First-principles data

Crystal & Symmetry & System & Method & Remark & Orbital magnetoresistance with the field perpendicular to the current (three-axis average, field × mean free path = 100 T nm) [%] & Orbital magnetoresistance with the field perpendicular to the current (three-axis average, field × mean free path = 1000 T nm) [%] & Three-axis-averaged longitudinal orbital magnetoresistance at Bλ = 100 T·nm [%] & Three-axis-averaged longitudinal orbital magnetoresistance at Bλ = 1000 T·nm [%] \\
\hline
Ta$_4$Pd$_3$Te$_{16}$ & C2/m & r2SCAN-relaxed structure, b < c < a & r2SCAN + Boltzmann transport with a constant mean free path & not checked against measurements; without dispersion, so weakly bound layers or chains may lie too far apart & 2.5 & 64 & 1.8 & 43 \\